DFT results

formula & space group & system & theory & result \\
\hline
LiHgBiF6 & P3 & -0.5% uniaxial strain along [0001] & DFT-PBEsol & volume 12.2 Å³/atom \\
InYSi2O7 & C2 & - & DFT (LDA) & theoretical energy gap 3.81 eV \\
Sn3Cd3Se2Te4 & C2/m & - & DFT (LDA) & electronic density of states near the Fermi level (within about 0.4 eV) 0.239 states/eV per atom \\
trinickel aluminide & Fm-3m & - & hybrid DFT (HSE06) & electronic density of states near the Fermi level (within about 0.2 eV) 0.361 states/eV per atom; mean Fermi speed 5.397 10⁵ m/s \\
InZnZr2 & I4/mmm & - & DFT (r2SCAN) & resistivity ρ at 300 K 28.0 μΩ cm \\
AuPdZr2 & P4/mmm & - & DFT (LDA) & electronic density of states near the Fermi level (within about 0.2 eV) 0.960 states/eV per atom; mean Fermi speed 5.294 10⁵ m/s \\
VTi & Cmmm & same cell size and shape as TiNb & hybrid DFT (HSE06) & theoretical energy gap 0.00 eV \\
WNbSe4 & Cm & - & r2SCAN+rVV10 & crystal density 7.706 g/cc; average nearest-neighbour interatomic distance 2.563 Å; cell length a 13.49 Å; unit cell dimension b 3.350 Å; cell parameter along the c axis 6.118 Å; angle between the a and c axes of the conventional cell 112.5 deg \\